According to r²SCAN-D4//ωB97X-D3(BJ), the gas-phase dissociative electron attachment e⁻ + RhMeF2 → RhF2 + CH3⁻ (remark: not checked against measurements) has a thermochemical threshold at 0 K of 2.22 eV.
According to ωB97M-V//ωB97X-D3(BJ), the gas-phase dissociative ionization e⁻ + TiCp(NH2)2 → Ti(NH2)2⁺ + Cp + 2 e⁻ (remark: not checked against measurements) has a thermochemical threshold at 0 K of 10.54 eV.
At the B2GP-PLYP-D3(BJ)//ωB97X-D3(BJ) level, the gas-phase dissociative electron attachment e⁻ + LaCl3(C2H4) → LaCl2(C2H4)⁻ + Cl (remark: not checked against measurements) shows a thermochemical threshold at 0 K of 3.18 eV.
At the PBE0-D3(BJ)//ωB97X-D3(BJ) level, the gas-phase dissociative ionization e⁻ + SnF(OH)3 → SnF(OH)2 + OH⁺ + 2 e⁻ (remark: not checked against measurements) shows a thermochemical threshold at 0 K of 16.49 eV.